We ran PET-OMat-S (machine-learned potential) on SrLi2Ni (space group Cmcm, #63) and found that its ΔE_f is 0.04 eV/atom.

We ran LAK on NaIn2Br3 (space group Immm, #71) and found that its ΔE_f is -1.32 eV/atom.

We ran rVV10 on C10H6Cl6N2O2 (space group P-1, #2) and found that its ΔE_f is -0.30 eV/atom.

When HgGeSe (space group P3m1) is calculated with r²SCAN+rVV10, the ΔE_f is -0.08 eV/atom.

When Ti2TaMoNi2 (space group P4mm, #99) is calculated with PET-OMat-S (machine-learned potential), the ΔE_f is -0.24 eV/atom.

When SrRh2Si2 (space group I4/mmm) is calculated with DFT-PBEsol, the ΔE_f is -0.95 eV/atom.

When PbSi6CGe6 (space group Cm, #8) is calculated with DFT-HSE06 (remark: doubtful: it includes the strain energy of another functional's geometry), the ΔE_f is 0.22 eV/atom.

We ran DFT-r2SCAN on Fe6GaSn (space group P-6m2, #187) and found that its ΔE_f is 0.00 eV/atom.